First-principles data

Task: estimate the LC-ωPBE-D3(BJ)/SMD//B3LYP-D4 result for Si(CH3)(OH)2–OSiH3 + F⁻(aq) (Si–O cleavage, low-k OSG cluster model) (plus 6 explicit H2O, etchant conc. 1 M, proceeding associatively) (remark: this method missed its lab check; the change with temperature is unreliable).
Answer: log₁₀(k_TST/s⁻¹) per bond (80 °C, [etchant] = 1 M) 1.5

Q: What does r²SCAN-D4/SMD//B3LYP-D4 give for the aqueous cleavage of the Si-O bond of Si(OH)2-O in the ring Si(OH)2O(SiH2O) (a cluster model of strained SiO2) by HF with H3PO4 (3 further explicit waters, etchant at 1 mol/L, its parts already together, associative path) (remark: this method missed its lab check; the change with temperature is unreliable)?
A: The log10 of the Eyring rate constant per bond (s⁻¹) at 80 °C and 1 M preassociated etchant is 9.3 and the log10 of the Eyring rate constant per bond (s⁻¹) at 160 °C and 1 M preassociated etchant is 8.1.

Q: What does ωB97M-V/C-PCM//B3LYP-D4 give for the aqueous cleavage of the Si-Si bond of SiF3-SiH2CH3 (a cluster model of carbon-doped silicon) by HF (plus 3 explicit H2O, etchant conc. 1 M, proceeding associatively) (remark: this method missed its lab check; the change with temperature is unreliable)?
A: The log₁₀(k_TST/s⁻¹) per bond (80 °C, [etchant] = 1 M) is -8.3.

Q: What does LC-ωPBE-D3(BJ)/SMD//B3LYP-D4 give for the aqueous cleavage of the Si-C bond of SiF3-CH=CH2 (a cluster model of a low-k film, as made or after a plasma) by HF (3 further explicit waters, etchant at 1 mol/L, associative path) (remark: this method missed its lab check; the change with temperature is unreliable)?
A: The log₁₀(k_TST/s⁻¹) per bond (80 °C, [etchant] = 1 M) is -4.6.

Task: estimate the PBE0-D3(BJ)/SMD//B3LYP-D4 result for hydrolytic Si–N scission by the acid H3O⁺(aq) in a SiF3-NHSiH3 cluster representing silicon nitride (A-type (associative) path, +1 explicit H2O, 1 M etchant) (remark: this method missed its lab check; the change with temperature is unreliable; with so few waters the barrier may be far off; ωB97M-V's Si-N barriers are far below those from measured etch rates).
Answer: log₁₀(k_TST/s⁻¹) per bond (80 °C, [etchant] = 1 M) 3.7 and log₁₀(k_TST/s⁻¹) per bond (160 °C, [etchant] = 1 M) 4.2

Task: estimate the LC-ωPBE-D3(BJ)/SMD//B3LYP-D4 result for Ge(OH)3–OGe(OH)3 + H2O (aqueous Ge–O cleavage, GeO2 cluster model) (associative path, 1 extra explicit water, pure water) (remark: this method missed its lab check; the change with temperature is unreliable).
Answer: log₁₀(k_TST/s⁻¹) per bond (pure H₂O, 80 °C) 0.6 and log₁₀(k_TST/s⁻¹) per bond (pure H₂O, 160 °C) 1.3

Q: What does ωB97M-V/C-PCM//B3LYP-D4 give for aqueous-phase acidic Si–Br hydrolysis with H3O⁺ in a Si(SiH3)3–Br cluster representing silicon after halogen etching (plus 6 explicit H2O, etchant conc. 1 M, proceeding associatively) (remark: this method missed its lab check; the change with temperature is unreliable; probably too high, as the hydronium must stay beside the bond)?
A: The log₁₀(k_TST/s⁻¹) per bond (80 °C, [etchant] = 1 M) is 3.6 and the log₁₀(k_TST/s⁻¹) per bond (160 °C, [etchant] = 1 M) is 3.4.

Q: What does PBE0-D3(BJ)/SMD//B3LYP-D4 give for H3PO4-induced splitting of Si(OSiH3)3-OH (SiO2 model cluster) at its Si–O bond with H3O⁺ as co-reactant under aqueous conditions (with 3 extra water molecules treated explicitly, 1 mol L⁻¹ preassembled etchant, via an associative pathway) (remark: this method missed its lab check; the change with temperature is unreliable)?
A: The log10 of the Eyring rate constant per bond (s⁻¹) at 80 °C and 1 M preassociated etchant is 0.9 and the log10 of the Eyring rate constant per bond (s⁻¹) at 160 °C and 1 M preassociated etchant is 1.1.

Task: estimate the r²SCAN-D4/SMD//B3LYP-D4 result for the aqueous cleavage of the Mo-O bond of MoO2(OH)-OMoO2OH (a cluster model of MoO3) by HF (2 further explicit waters, etchant at 1 mol/L, a path on which the metal first binds the new group) (remark: this method missed its lab check; the change with temperature is unreliable; the metal has fewer neighbors than in many solids, so may react far more easily than its film; the metal may hold too few waters; ωB97M-V's barriers on metals are below measured ones; forms with a further bridge, which can be much lower, were left out).
Answer: log₁₀(k_TST/s⁻¹) per bond (80 °C, [etchant] = 1 M) 6.7